crystal; space group; system; method; calculated band gap [eV]
rhombohedral AlAs4B3; R3m; +2% uniaxial deformation along [1-100]; GFN1-xTB (tight binding); 0.0
monoclinic La2SSb2Sc4; Cm; -; HSE12s; 0.0